gas-phase dissociative ionization e⁻ + Ta(NEt)Cl3 → TaCl3⁺ + NEt + 2 e⁻ | r²SCAN-D4//ωB97X-D3(BJ) (remark: not checked against measurements) | thermochemical threshold energy at 0 K: 13.52 eV
As-terminated In$_{0.5}$Ga$_{0.5}$As(001) capped with Al$_{2}$O$_{3}$, As atom (bonded to 1 Ga at 2.46 Å, 1 Al at 2.51 Å and 1 In at 2.69 Å; 0.0 Å from the defect's centre; 0.8 Å into the In0.5Ga0.5As from the interface) at an As dangling bond (backed by one Al, one Ga and one In) (charge -1; 0.8 Å into the In0.5Ga0.5As from the interface) in a stack | PBEsol ΔSCF on HSE06 geometries (remark: atoms' shifts narrowly missed their lab check; one small model of the interface; the alloy is an ordered stand-in) | core-level As 3d binding-energy shift (relative to the same atom without the defect): -1.17 eV | initial-state part of the As 3d shift (relative to the same atom without the defect): -0.87 eV | final-state (screening) part of the As 3d shift (relative to the same atom without the defect): -0.30 eV
anatase TiO$_{2}$ co-doped with 2 In on Ti and 2 Cl on O sites per 8 formula units, stress-free Cm phase, most stable arrangement tested, ideal anatase frame with a ≤ b | LDA (remark: not checked against measurements; the anatase cell is probably only metastable) | lattice constant a: 3.696 Å | lattice constant b: 4.715 Å | lattice constant c: 9.296 Å | volume per formula unit: 40.47 Å³ | largest deviation of a cell angle from 90°: 2.2 degrees
amorphous In-Ga-Zn oxide (In:Ga:Zn = 2:3:1), Ga atom (bonded to 4 O; 3.52 Å from the defect) at an O vacancy holding two H (charge +2; as one H on metal and a hydroxyl; the missing O was bonded to 1 In and 2 Ga; nearest metals Ga at 2.0 Å, In at 2.0 Å, Ga at 2.5 Å, Zn at 3.5 Å and Ga at 3.5 Å) | r2SCAN (remark: such values missed their lab check; a learned potential made the glass) | quadrupole coupling C_Q of ⁷¹Ga: 9.6 MHz | field-gradient asymmetry η: 0.27
the gas-phase reaction IrBr → Ir + Br | a collision-limit estimate on ωB97M-V//PBE0-D3(BJ) (remark: not checked against measurements; spin-orbit coupling is treated only roughly) | log10 of an upper bound on the high-pressure rate constant in s⁻¹ (200 °C): -16.7 | log10 of an upper bound on the high-pressure rate constant in s⁻¹ (300 °C): -11.2 | log10 of an upper bound on the high-pressure rate constant in s⁻¹ (400 °C): -7.3
clean (111) surface of rhodium, C atom (in C4H10AlO; bonded to 3 H and Al) of reacted AlMe2(OiPr) (split into C4H10AlO (on Rh) and CH3 (on Rh)), surface coverage 1.01 nm⁻² | r²SCAN on r²SCAN+rVV10 geometries (remark: other products may be lower) | Bader charge of C (ground state): -0.71 e | Bader charge of C (with the core hole, counting its charge): -1.36 e | adsorbate's gain of Bader electrons with the core hole (which overstates the charge transfer): 0.56
an adlayer of atomic B on Pt(111), 1.29 nm² cell | rev-vdW-DF2 (remark: the surface itself rearranges; may be far too high, as forms that rebuild the surface were set aside) | mean formation energy per adsorbate (7.0 per nm², against BH3(g) and H2(g)): -1.75 eV | mean formation energy per adsorbate (9.3 per nm², against BH3(g) and H2(g)): -1.66 eV | mean formation energy per adsorbate (14.8 per nm², against BH3(g) and H2(g)): -1.33 eV | mean formation energy per adsorbate (21.8 per nm², against BH3(g) and H2(g)): -1.12 eV | mean formation energy per adsorbate (23.3 per nm², against BH3(g) and H2(g)): -1.03 eV
substitutional Cu on the Si site at the Si-terminated CoSi$_{2}$(111)/β-Si$_{3}$N$_{4}$(0001) coincidence interface, A = 0.49 nm² per solute, coincidence lattice of 4:1 surface meshes, azimuthal rotation 0°, Si$_{3}$N$_{4}$ strained by -1.2% and -1.2% | r2SCAN (remark: not checked against measurements; an idealized interface, with no sites tried inside the Si3N4; the fracture surfaces are metastable) | free-surface segregation energy from a substitutional site in bulk CoSi2 (negative if bound) (solute on the CoSi2 fracture surface): -0.13 eV
O dangling bond (backed by one Si) with added H near the interface of SiO2 on Si0.75Ge0.25(110) strained to Si, in the amorphous SiO$_{2}$, 5.8 Å away from interface 1 | HISS (remark: one site in one model; a lower structure may be missing; the same calculation in HSE06 missed its lab check) | passivation reaction energy (negative if exothermic) exchanging atoms with H2 molecules (Fermi level at mid-gap of Si0.75Ge0.25): -2.21 eV
amorphous indium gallium zinc oxide with an atomic ratio of In:Ga:Zn = 3:1:2, In atom (bonded to 5 O at 2.01 to 2.27 Å), quenched structure 5, no defects | HSE06 on r²SCAN geometries (remark: such values missed their lab check, which had only other elements; a learned potential made the glass) | quadrupole coupling C_Q of ¹¹⁵In: -284 MHz
atomic Cl adsorbed on amorphous SiO2 with 2.1 OSiMe3 and 2.1 OH per nm², coverage 0.69 per nm², reacted: on 1 Si, CH3 came loose from the slab, and in the surface 1 Si-C bond opened | RPBE-D3//r²SCAN+rVV10 (remark: not checked against measurements; one small patch, and a learned potential made the glass; the surface is metastable, as it has a lower form; other products may be lower) | reactive adsorption energy from the gas (negative if exothermic): -1.17 eV
HfO$_{2}$ (P2$_{1}$/c, no. 14), monoclinic baddeleyite phase, a < b < c, β = 100°, [101] tension, all other stress components relaxed | r2SCAN | distance between the Hf-O neighbours that the load stretches most (at 5.6% tensile strain): 2.432 Å | distance between the Hf-O neighbours that the load stretches most (at 6.2% tensile strain): 2.476 Å | distance between the Hf-O neighbours that the load stretches most (at 7.5% tensile strain): 2.592 Å
HfSiO$_{4}$ (I4$_{1}$/amd, no. 141), Al hopping between interstitial positions, path: the lowest for long-range travel along one line, charge +3 | HSE06 (remark: not checked against measurements) | migration barrier: 0.54 eV | migration volume (positive if pressure raises the barrier): 2.5 Å³ | slope of the migration barrier with tensile biaxial strain in the (001) plane: -83 meV/% | slope of the migration barrier with tensile strain under uniaxial stress along [100]: -40 meV/%
the reaction TaI2* + H* → TaI* + HI* on Si-terminated TaSi2(10-12) | harmonic transition-state theory on r²SCAN+rVV10//rev-vdW-DF2 (remark: the same calculation in rev-vdW-DF2 missed its lab check on barriers; the surface itself rearranges) | log10 of the forward rate constant in s⁻¹ (200 °C, per site at unit coverages): -4.6 | log10 of the forward rate constant in s⁻¹ (300 °C, per site at unit coverages): -1.5 | log10 of the forward rate constant in s⁻¹ (400 °C, per site at unit coverages): 0.7
Nb on Hf's site in free-standing monolayer 1T-HfS2 | r²SCAN+rVV10 (remark: such values missed their lab check) | transition level above valence band (-1/-2): 2.00 eV | transition level below conduction band (-1/-2): -0.37 eV | transition level relative to the vacuum level (-1/-2): -4.71 eV
amorphous In-Ga oxide (In:Ga = 1:1), O atom (bonded to 2 In and 1 Ga; 1.97 Å from the defect) at interstitial H (charge -1; as a hydroxyl; nearest metals In at 2.7 Å, In at 2.7 Å, Ga at 2.9 Å, In at 3.0 Å and In at 3.0 Å) | r2SCAN (remark: such values missed their lab check; a learned potential made the glass; metals trap two of the electrons, and in HSE06 such forms are almost never as stable as charge +1) | quadrupole coupling C_Q of ¹⁷O: -3.84 MHz | field-gradient asymmetry η: 0.83